Q: What does PET-OMat-S+D3(BJ) (machine-learned potential) give for Sn4Ge2HfSiO16 (No. 69) (+3.6% shear strain between [001] and [010])?
A: The strain energy Es is 2.272 meV atom⁻¹ and the σ_shear is 1.771 GPa.

Q: What does PET-OMat-S (machine-learned potential) give for Ti3Sr2BaO9 (No. 123) (-1.5% uniaxial strain along [110])?
A: The strain energy Es is 2.441 meV atom⁻¹ and the uniaxial stress (+ tensile, − compressive) is -4.167 GPa.

Task: estimate the CHGNet 0.3.0 (machine-learned potential) result for face-centered cubic Cu (+1.6% uniaxial strain along [111]).
Answer: strain energy Es 1.391 meV atom⁻¹ and uniaxial stress (+ tensile, − compressive) 2.302 GPa

Q: What does GFN1-xTB (tight binding) give for Co3NiSi4 (R3) (+1.5% biaxial strain in the (0001) plane)?
A: The strain energy Es is 3.867 meV atom⁻¹ and the mean in-plane stress (negative in compression) is 3.260 GPa.